Simulation summary

Task: estimate the PET-MAD-S 1.6 (machine-learned potential) result for monoclinic Pb$_3$Si$_5$ [Cm].
Answer: formation energy 0.32 eV/atom